Computed values

compound	space group	method	remark	incompressibility [GPa]
monoclinic SnHf2SSe5	Cm	SevenNet-0+D3(BJ) (machine-learned potential)	-	30
tetragonal Al7RhRu6	P4/mmm	PBEsol	-	219
Sc4As3Se	Pm-3m	MACE-MPA-0 (machine-learned potential)	-	84
Ag4Hf2S4TeSe	Cm	PET-OMAD-S (machine-learned potential)	-	37
rhombohedral Ni3Pt3Fe	R3m	EAM (force field)	-	184
hexagonal ZnAuHf4N2	P-6m2	PBEsol	-	169
monoclinic CuSc2Ge2	C2/m	PBEsol	-	108
MnPt3O8	R-3m	LDA	not the ground state	81
Nb4Rh4AsP3	Pm	PET-MAD-S 1.6 (machine-learned potential)	-	206
ZrTeSe4	P2/m	rev-vdW-DF2	-	32
Ni2ZnAl2	P4/mbm	PET-OMat-S (machine-learned potential)	-	128
orthorhombic PtCu3Ag3	Cmcm	EAM (force field)	-	106
tetragonal ordered Ga2SiSe0.5S0.5	I-4	HSE06	-	67
Hf2CSe	P63/mmc	PBEsol	-	174
monoclinic Zn5MgS3Se3	Cm	MACE-MPA-0 (machine-learned potential)	-	61
Sc2GeO5	I41/amd	MACE-MPA-0 (machine-learned potential)	-	147